{"formula": "dissociative (e,2e) ionization of gas-phase TiCl(NH₂)₃ to NH₂⁺ and neutral TiCl(NH₂)₂", "xc": "r2SCAN-D4//ωB97X-D3(BJ)", "remark": "not checked against measurements", "thermochemical threshold energy at 0 K [eV]": 14.70}
{"formula": "the reaction Si(CH3)2(OC(CH3)(CHC(CH3)(O)))* → acac* + Si(CH3)2* on Mo(110)", "case": "acac: acetylacetonate", "xc": "harmonic transition-state theory on r2SCAN+rVV10//rev-vdW-DF2", "remark": "the same calculation in rev-vdW-DF2 missed its lab check on barriers", "log10 of the forward rate constant in s⁻¹ (200 °C)": 11.6, "log10 of the forward rate constant in s⁻¹ (300 °C)": 11.9, "log10 of the forward rate constant in s⁻¹ (400 °C)": 12.0, "log10 of the backward rate constant in s⁻¹ (300 °C, per site at unit coverages)": 7.9}